{"formula": "Zr2Pt2Au", "sg": "P4/mbm", "xc": "r2SCAN", "ε2^inter(0.5 eV)": 63, "ε2^inter(0.75 eV)": 53, "ε2^inter(1 eV)": 28, "ε2^inter(1.25 eV)": 25, "ε2^inter(1.5 eV)": 18, "ε2^inter(2 eV)": 14}
{"formula": "SrMnAgP", "sg": "P4/nmm", "xc": "r2SCAN", "ε2^inter(3 eV)": 7.2, "ε2^inter(5 eV)": 5.5}
{"formula": "Hf2TaSn", "sg": "P4/mmm", "xc": "r2SCAN", "ε2^inter(3 eV)": 17, "ε2^inter(5 eV)": 12}
{"formula": "ordered Mg₀.₅Zn₁.₅Pd", "sg": "C2/m", "xc": "r2SCAN", "ε2^inter(3 eV)": 8.7, "ε2^inter(5 eV)": 5.3}